Computed values

ωB97M-V//ωB97X-D3(BJ) run on dissociative electron ionisation of isolated SbO(OH) (products: SbO, OH⁺, 2 e⁻) (remark: not checked against measurements) finished: thermodynamic energy threshold E_thr at 0 K = 16.64 eV
r2SCAN with half a core hole run on a-InGaZnO4, O atom (neighbours Ga at 1.95 Å (which has 5 O), Zn at 2.06 Å (4 O), In at 2.12 Å (5 O), In at 2.29 Å (5 O); 1.58 Å from the defect) at an O vacancy (charge +2; the missing O was bonded to 1 In, 1 Ga and 2 Zn; nearest metals Ga at 2.0 Å, Zn at 2.1 Å, Zn at 2.2 Å, In at 2.4 Å and Ga at 3.5 Å) (remark: such values missed their lab check; a learned potential made the glass) finished: O K-edge XAS onset shift vs. the same atom in the defect-free structure = 0.68 eV, O K-edge XANES centroid shift (same atom, with defect minus without) = 0.25 eV